An N atom (bonded to 1 Ge at 1.89 Å and 3 Ga at 1.91 to 1.98 Å; bonded to the added Ge; 1.6 Å into the GaN from the interface at the Ga face (0001) of GaN) at a Ga dangling bond (backed by three N) with Ge in place of the Ga (charge +1; spin moment 1 μB; 0.7 Å into the GaN from the interface at the Ga face (0001) of GaN) in a stack of SiO2/GaN system (polar GaN orientations) was studied in HSE06 hybrid DFT (remark: one small model of the interface), where its ground-state IAO charge of N equals -0.87 e.
Within DD-PBE0 on HSE06 geometries, the Pt(Mg) defect in MgO (charge +1, spin 1/2, about D4h symmetry, nucleus: Pt with 6 O at 2.06 to 2.26 Å, part of the defect and with the most spin) is found to have a Voronoi atomic spin population ρ of 0.628 electrons.
Randomly distributed N interstitials in IrAl (space group Pm-3m) (11.8 per 100 lattice sites, initial site selected by a machine-learning potential, static lattice, directionally averaged) was studied in r²SCAN + Kubo-Greenwood on PBEsol geometries (remark: not checked against measurements; spin-orbit coupling, which is left out, would probably raise it; the interstitials may not be on their most stable site; another site could change it twofold or more; many interstitials left their starting site), where its residual resistivity ρ_0 equals 207 μΩ·cm and its concentration-normalised residual resistivity of the defects equals 18 μΩ cm per % of sites.
Within harmonic transition-state theory on r²SCAN+rVV10//rev-vdW-DF2, the reaction HCOOH* → HCOO* + H* on Ru(10-15) precovered with 1.8 acac per nm² (1.69 nm² cell, acac: acetylacetonate) (remark: the same calculation in rev-vdW-DF2 missed its lab check on clean surfaces' barriers; the barrier may be far too high, as the path may not begin at the reactant's lowest pose) is found to have a 200 °C forward rate constant, log10(k/s⁻¹) of 10.2, a 300 °C forward rate constant, log10(k/s⁻¹) of 10.9, a 400 °C forward rate constant, log10(k/s⁻¹) of 11.4 and a base-10 logarithm of the per-site reverse rate constant in s⁻¹ at 300 °C and unit coverages of -1.0.
Fe on Ga's site next to In on Ga's site in β-Ga2O3 (space group C2/m) (charge +1, spin 2, on the Ga site with 6 O at a mean 2.00 Å and the Ga site with 6 O at a mean 2.00 Å, about C1 symmetry, nucleus: O with 1 Fe at 1.85 Å and 2 Ga at 1.88 to 2.01 Å, 1.85 Å from the atom with the most spin) was studied in DD-PBE0 on HSE06 geometries (remark: the ground state is unsure), where its a_iso(¹⁷O) equals -8.92 MHz, its uniaxial hyperfine constant b of the oxygen-17 nucleus (A∥ = a + 2b) equals -3.18 MHz, its ¹⁷O quadrupole coupling constant equals 5.53 MHz and its Voronoi atomic spin population ρ equals 0.042 electrons.
Within PBEsol ΔSCF on HSE06 geometries, an O atom (bonded to 2 Ge at 1.73 to 1.80 Å with an angle of 140°; 3.7 Å from the defect's centre; 1.8 Å into the amorphous GeO2 from the interface) at a Ge dangling bond (backed by three Ge) (charge -1; 0.6 Å into the Ge from the interface) in a stack of GeO2/Ge(001) stack (remark: atoms' shifts narrowly missed their lab check; one small model of the interface) is found to have an O 1s CLS vs. the same atom with the defect absent of -0.39 eV, an O 1s initial-state shift referenced to the same atom without the defect of -0.39 eV and a screening part of the defect-induced O 1s core-level shift (same atom, with vs. without the defect) of 0.00 eV.
a short-circuited Pt(111)/wurtzite AlN(0001)/Pt(111) capacitor (8 cation planes thick, fcc Pt strained to fit the film, single domain, with 1/3 O added for each outermost cation at its top interface, polarized away from the top interface) was studied in LDA on r²SCAN+rVV10 geometries (remark: the same calculation in HSE06 missed its lab check; an electrode reconstructed; an interface reacted), where its n-type SBH (polarization away from the interface) equals 2.93 eV, its Schottky barrier for electrons Φ_Bn (P toward the contact) equals 3.04 eV, its depth of the valence-band maximum below the electrode Fermi level (P away from the interface) equals 1.39 eV and its depth of the valence-band maximum below the electrode Fermi level (P toward the interface) equals 1.28 eV.
Within r2SCAN meta-GGA, Nb on Ti's site in TiN (space group Fm-3m) is found to have a partial charge on niobium from Bader analysis of 1.91 e, a Nb magnetic moment of 0 Bohr magnetons and a nearest Nb–N separation of 2.16 angstrom.
Within r2SCAN meta-GGA, the (112)[1-10] symmetric tilt grain boundary in C11b WSi2 (normal tension at 0 K with lateral dimensions held fixed, 42-site periodic bicrystal 4.5 Å wide at its narrowest, boundaries 14 Å apart) (remark: not checked against measurements) is found to have a change in ideal tensile strength relative to the perfect crystal pulled the same way in its primitive cell of -36.2 %.
Within HSE06 hybrid DFT, Si(B)–Si(B) in BN (space group F-43m) (most stable geometry for each charge state) (remark: the pair may not be bound; not checked against measurements) is found to have a CTL (+2/+1) referenced to the valence band edge, cell volume changed hydrostatically by -1.5% of 4.036 eV, a CTL (+2/+1) referenced to the valence band edge, cell volume changed hydrostatically by +1.5% of 4.046 eV, a defect level (+2/+1) above E_v with -2% biaxial strain in the (001) plane, in the energetically preferred orientation of 3.855 eV, a defect level (+2/+1) above E_v with +2% biaxial strain in the (001) plane, in the energetically preferred orientation of 3.840 eV, an ε(+2/+1) − E_VBM for the lowest-energy orientation under [110] uniaxial stress at -1% strain of 3.916 eV and an ε(+2/+1) − E_VBM for the lowest-energy orientation under [110] uniaxial stress at +1% strain of 3.962 eV.
Within optB88-vdW//rev-vdW-DF2, the reaction RhCp(CO)2* + O* → Rh(cyclo[CCHCHCHCH])(CO)2* + OH* on Rh(211) precovered with 7.9 O per nm² (1.78 nm² cell) (remark: the same calculation in rev-vdW-DF2 missed its lab check on clean surfaces' barriers; the barrier may be too high, as the path starts above the reactants' lowest state; the layer rearranges into a higher form than its reference, and a lower one may exist; the clean surface's cell may differ in width) is found to have a ΔΔE_TS (covered − clean, each vs. gas phase) of 3.55 eV.
Within r2SCAN meta-GGA, an O atom (bonded to 3 In and 1 Zn; 3.52 Å from the defect) at an O vacancy holding two H (charge +2; as one H on metal and a hydroxyl; the missing O was bonded to 1 In, 1 Ga and 2 Zn; nearest metals Zn at 2.0 Å, Zn at 2.0 Å, In at 2.2 Å, Ga at 2.4 Å and Zn at 3.4 Å) in amorphous In-Ga-Zn oxide (In:Ga:Zn = 1:1:2) (remark: such values missed their lab check; a learned potential made the glass) is found to have an oxygen-17 quadrupolar coupling C_Q of -1.73 MHz and an EFG asymmetry parameter η of 0.20.
Within r2SCAN meta-GGA, the recoil ejection of InF from the surface of amorphous InGaZnO4 slab, bare before O was replaced by 2 F at 0.9 per nm² (kick along the outward normal to the group InF as a whole with ligands that it shared with its neighbours, which has 3 In-O and 1 F-Ga bonds to the surface and whose In lies 1.10 Å below the highest atom, 1.16 nm² cell at 0 K) (remark: a learned potential made the glass; on a coarse k-mesh that may miss the band edges) is found to have a calculated VBM–CBM gap of the slab before the recoil kick of 1.98 eV.
Within r²SCAN ΔSCF, Ag(Zn)–Ga(Zn) in ZnO (charge 0, atom: O with 1 Ga at 1.82 Å, 2 Zn at 1.96 to 1.97 Å and 1 Ag at 2.37 Å, 1.8 Å from the defect) (remark: such values missed their lab check) is found to have an E_B(O 1s) − E_B(O 1s, perfect crystal) of 0.07 eV, an initial-state O 1s binding-energy shift with respect to the pristine crystal of 0.06 eV and a final-state contribution to the O 1s core-level shift relative to the perfect crystal of 0.01 eV.
The band of the rock of CH3 bonded to Si (the highest in wavenumber of 3 such; 3 modes per cell) at the reacting site after the step O-H* + SiMe3(NMe2) → O-SiMe3* + HNMe2 on α-quartz SiO2(0001), geminal silanol density 9.7 nm⁻² (1.4 nm² surface cell) was studied in r²SCAN+rVV10 (remark: not checked against measurements; the product may have lower forms), where its infrared band strength per cell for out-of-plane polarisation equals 93 km/mol.
the breaking of the Si-N bond of the SiN_x model cluster Si(NHSiH3)2(NH2)-NH2 by the H3PO4/H3O⁺ pair in water (associative route in 1 M pre-associated etchant with 3 extra explicit solvent waters) was studied in LC-ωPBE-D3(BJ)/SMD//B3LYP-D4 (remark: this method missed its lab check; the change with temperature is unreliable; ωB97M-V's Si-N barriers are far below those from measured etch rates), where its decadic logarithm of the Eyring–Polanyi rate per bond in s⁻¹ at 80 °C with the pre-formed etchant complex at 1 mol dm⁻³ equals 8.4 and its decadic logarithm of the Eyring–Polanyi rate per bond in s⁻¹ at 160 °C with the pre-formed etchant complex at 1 mol dm⁻³ equals 9.5.
An O atom (bonded to 1 Ga and 3 Zn; 3.24 Å from the defect) at an O vacancy holding one H (charge +1; as H on metal; the missing O was bonded to 1 Ga and 3 Zn; nearest metals Ga at 1.8 Å, Zn at 2.3 Å, Zn at 2.4 Å, Zn at 2.5 Å and Zn at 3.6 Å) in amorphous Ga-Zn mixed oxide with a molar Ga-to-Zn ratio of 1:2 was studied in HSE06 on r²SCAN geometries (remark: such values missed their lab check; a learned potential made the glass), where its oxygen-17 quadrupolar coupling C_Q equals 2.77 MHz.
La(Ca)–Va(F) in CaF2 (space group Fm-3m) (most stable geometry for each charge state) was studied in r2SCAN meta-GGA (remark: not checked against measurements), where its ε(0/-1) − E_v equals 7.67 eV, its pressure coefficient of ε(0/-1) − E_V equals 31 meV/GPa and its linear pressure coefficient of E_CBM − ε(0/-1) equals 36 meV/GPa.
Within HSE06 hybrid DFT, Zn(In)–F(i) in c-In2O3 (most stable geometry for each charge state) (remark: the supercell may bias an open shell's anisotropy; not checked against measurements) is found to have a minimum dE_f/dε over defect orientations for biaxial tensile strain in the (001) plane, q = -1, E_F at the VBM of -64 meV/%, a maximum dE_f/dε over defect orientations for biaxial tensile strain in the (001) plane, q = -1, E_F at the VBM of -27 meV/%, a minimum ∂E_form/∂ε over orientations, uniaxial tension along [110] with lateral relaxation, charge state -1, Fermi level at E_v of -71 meV/% and a max. dE_f/dε over orientations (uniaxial stress ∥ [110], tensile ε > 0, q = -1, E_F = E_VBM) of 27 meV/%.
gallium-doped tetragonal Hf0.5Zr0.5O2 (space group P42/nmc) with Ga on 12.5% of its cation sites and compensating vacancies on 3.12% of its O sites (epitaxially strained to the (111) plane of the polar phase at -2% biaxial strain, in its own lowest-energy orientation, single Hf14Zr14Ga4O62 SQS) was studied in DFT (PBEsol) (remark: the same calculation in r2SCAN+rVV10 missed its lab check; the monoclinic phase is strongly distorted; the tetragonal cell is distorted, and is tetragonal only on average), where its relative phase energy with the monoclinic film taken as zero equals -27.5 meV per formula unit.
Within r²SCAN+rVV10//rev-vdW-DF2, the reaction SiF(CH3)3* → Si(CH3)3* + F* on Pt(111) (remark: the same calculation in rev-vdW-DF2 missed its lab check) is found to have an activation barrier relative to the adsorbed reactant of 1.30 eV and a TS energy vs. gas-phase reactant of 0.69 eV.
The Co(Ge) defect in cristobalite-like GeSe2 (space group I-42d) (at the chemical-potential limit giving the lowest formation energy, Δμ(Co) = -0.5 eV, Δμ(Ge) = -0.27 eV (elemental references)) was studied in r²SCAN+rVV10 with HSE06 band edges (remark: an unsure finite-size correction; not checked against measurements), where its formation energy (charge -4, Fermi level at VBM) equals 9.62 eV and its formation energy (charge -5, Fermi level at VBM) equals 11.80 eV.
The B(Sb) defect in ordered AlSb0.125As0.875 (space group F-43m) (ordered alloy) was studied in HSE06 hybrid DFT, where its d_NN(B–Al) at q = 0 equals 2.11 angstrom, its B off-site displacement, q = 0 equals 0.10 angstrom, its d_NN(B–Al) at q = -1 equals 2.10 angstrom, its B off-site displacement, q = -1 equals 0.08 angstrom, its d_NN(B–Al) at q = -2 equals 2.07 angstrom and its B off-site displacement, q = -2 equals 0.02 angstrom.
the gas-phase protolysis Ru(CH2CHCH2)2(cod) + N2H4 → Ru(CH2CHCH2)(NH2NH)(cod) + CH3CHCH2 (cod: 1,5-cyclooctadiene) was studied in ωB97M-V//ωB97X-D3(BJ) (remark: this method missed its lab check on activation energies; a far lower saddle may exist), where its enthalpy of activation at 298 K (singlet pathway, from separated reactants) equals 99.5 kJ mol⁻¹.